Simulation summary

According to r²SCAN+DMFT at 600 K with no U on the anions and a fixed double counting, paramagnetic, from the conductivity under 0.5 eV, Fe5AlS8 in F-43m (double counting: fixed, bands: r2scan, kelvin: 600, wavelength: 5000) has a DMFT plasma frequency from the optical conductivity below 0.5 eV of 2.57 eV.
At the Boltzmann equation in r²SCAN+U+rVV10 level, orthorhombic vanadium tetrafluoride (VF$_4$) in Pmna, #53 (remark: without scattering by spins) shows a r2SCAN+U BTE phonon thermal conductivity κ$_{ph}$ in the direction of poorest heat conduction at 300 K of 1.31 W m-1 K-1, a ratio of maximum to minimum directional lattice thermal conductivity at 300 K from r2SCAN+U with van der Waals corrections of 5.2 and a κ$_l$,avg (300 K, phonon BTE, r2SCAN+U) of 4.28 W m-1 K-1.
At the HSE06 level, orthorhombic Ge$_3$SiO$_8$ in Cmmm, #65 shows a calculated electronic band gap of 4.52 eV.
At the HSE06 level, cubic Ga$_6$ZnSiAs$_8$ in F$\bar{4}$3m, #216 shows a calculated electronic band gap of 0.66 eV.